Computed values

According to r2SCAN on HSE06 geometries, a hydrogen–tantalum defect pair (H_i–Ta_Hf) in Hf1 O2 (Pca21, No. 29) (charge -1, spin 1/2, about C1 symmetry, nucleus: O with 3 Hf at 2.08 to 2.45 Å, 1 H at 2.09 Å and 1 Ta at 2.20 Å, 2.2 Å from the atom with the most spin) (remark: the electron may be partly the host's own; in a test radical the isotropic part was over 25% off the all-electron value) has a ¹⁷O isotropic hyperfine coupling constant of -3.94 MHz and a ¹⁷O dipolar hyperfine coupling T (A∥ = a_iso + 2T) of -4.31 MHz.